| Crystal | Case | Theory | Remark | Reaction threshold energy from thermochemistry at 0 K [eV] |
|---|---|---|---|---|
| the gas-phase dissociative ionization e⁻ + TeH(OMe) → Te(OMe) + H⁺ + 2 e⁻ | - | B2GP-PLYP-D3(BJ)//ωB97X-D3(BJ) | not checked against measurements | 16.09 |
| gas-phase dissociative ionization e⁻ + Mo(PhEt)(CO) → Mo(CO) + PhEt⁺ + 2 e⁻ | PhEt: ethylbenzene | PBE0-D3(BJ)//ωB97X-D3(BJ) | not checked against measurements; the double hybrid and the other functionals disagree | 11.15 |
| gas-phase dissociative electron attachment e⁻ + RhCp(C2Me2)(CO) → Rh(C2Me2)(CO) + Cp⁻ | C2Me2: 2-butyne | r2SCAN-D4//ωB97X-D3(BJ) | not checked against measurements | 1.63 |
| gas-phase dissociative electron attachment e⁻ + TaCl4(OMe) → TaCl4⁻ + OCH3 | - | B2GP-PLYP-D3(BJ)//ωB97X-D3(BJ) | not checked against measurements; a ground state's spin is unsure | 2.51 |